- glassy InGaZnO4, Ga atom (bonded to 4 O; 2.96 Å from the defect) at an O vacancy (charge 0; the missing O was bonded to 1 In, 1 Ga and 1 Zn; nearest metals Zn at 1.6 Å, Ga at 1.9 Å, In at 1.9 Å, Ga at 2.6 Å and Ga at 3.0 Å): DFT (r2SCAN) (remark: not checked against measurements; a learned potential made the glass; with the core hole its sign may differ) Ga 1s BE shift (initial state only) vs. mean Ga BE of the defect-free film -0.12 eV, Ga 1s BE shift (initial state only, same atom, defective minus pristine) -0.06 eV